The reaction MoOF4 → MoOF3* + F* at a full inhibitor layer of acetic acid (bound by AcOH + NH2* → C2H3O2* + NH3; 4.3 per nm²), less one molecule per cell, on amorphous Si3N4 with 4.3 NH2 and 4.3 NH per nm² (1.16 nm² cell) was studied in HSE06-D3(BJ)//r²SCAN+rVV10 (remark: not checked against measurements; from a constrained structure, not a true saddle; its edge-sharing tetrahedra may be unusually reactive; one patch of a glass that a learned potential made; the slab has a lower form; the true top may be higher), where its ETS relative to the separated reactants equals -0.22 eV, its activation barrier from the adsorbed state equals 0.97 eV and its ΔE‡ shift of the TS level by the inhibitor (inhibited − uninhibited, best site on each) equals 0.19 eV.